Simulation summary

bare Ru(0001) against amorphous Si3N4 having 4.3 NH2 and 4.3 NH sites per nm², initial uptake of bis(ethylcyclopentadienyl)ruthenium after the inhibitor hexamethyldisilazane (100 Pa; a layer with a one-molecule gap in each cell wherever it stays), p_precursor = 10 Pa
functional: transition-state theory on r²SCAN+rVV10 (no better than guessing on published processes)
remark: this method missed its lab check on sticking probabilities; first steps on ideal surfaces, not a film's selectivity; one patch of a glass that a learned potential made; the slab has a lower form; this approach missed its lab check on selectivity; uptake on Ru(0001) may be too high; uptake on Si3N4 is rough
log10[uptake rate on Ru(0001) / uptake rate on Si3N4] at 150 °C: 24.2
log10[uptake rate on Ru(0001) / uptake rate on Si3N4] at 250 °C: 20.6
log10[uptake rate on Ru(0001) / uptake rate on Si3N4] at 350 °C: 18.1